Simulation summary

1. interstitial H in amorphous In-Sn-Zn oxide (In:Sn:Zn = 1:1:1): HISS (remark: a learned potential made the glass; not checked against measurements) standard deviation over sites of the transition level (+1/-1, counting only the hydride at -1) 0.29 eV
2. hydrogen interstitial (H_i) in amorphous In-Si oxide with In:Si = 14:1: DD-PBE0 (remark: a learned potential made the glass; not checked against measurements; some of its traps are shallow in r2SCAN, and may ionise in a larger cell) standard deviation over sites of the transition level (+1/-1) 0.24 eV, standard deviation over sites of the transition level (+1/-1, after any downhill hop at each charge) 0.23 eV
3. an O vacancy in amorphous In-Si oxide (In:Si = 5:1): DFT (r2SCAN) (remark: a learned potential made the glass; not checked against measurements; the RPA puts such levels lower in energy; leaves out sites that trap nothing; some of its traps are shallow in r2SCAN, and may ionise in a larger cell) standard deviation over sites of the transition level (+2/0) 0.51 eV, standard deviation over sites of the transition level (+2/0, after any downhill hop at each charge) 0.46 eV, standard deviation over sites of the transition level (+2/0, with both charges kept at one site) 0.53 eV
4. an O vacancy holding one H in amorphous Sn-Zn oxide (Sn:Zn = 1:2): HSE06 (relaxed in HSE06) (remark: a learned potential made the glass; not checked against measurements; the RPA puts such levels lower in energy; some of its traps are shallow in r2SCAN, and may ionise in a larger cell) standard deviation over sites of the transition level (+1/-1) 0.34 eV, standard deviation over sites of the transition level (+1/-1, after any downhill hop at each charge) 0.31 eV
5. F-doped amorphous In-Zn-O (one F_O, In:Zn = 1:5): hybrid DFT (HSE06) (remark: a learned potential made the glass; not checked against measurements; some of its traps are shallow in r2SCAN, and may ionise in a larger cell) standard deviation over sites of the transition level (+1/-1) 0.32 eV